Simulation summary

[r2SCAN+U] trigonal FeTiIrO6 (P-31c, no. 163): site-projected magnetic moment of Fe = 3.97 Bohr magnetons, site-projected magnetic moment of Ti = 0.05 Bohr magnetons, site-projected magnetic moment of Ir = -0.67 Bohr magnetons, site-projected magnetic moment of O = -0.06 Bohr magnetons